Calculated properties

r2SCAN+rVV10 gives fluorinated monoclinic ZrO2 (001) slab, 7.5 bridging F per nm², 3.7 O per nm² replaced by 2 F each (simulation cell with a 1.07 nm² cross-section parallel to the surface) (remark: from a provisional projection) a mean F-Zr ICOHP (added F bonded to 1 Zr) of -7.06 eV and a mean F-Zr bond order ICOBI (added F bonded to 1 Zr) of 0.92.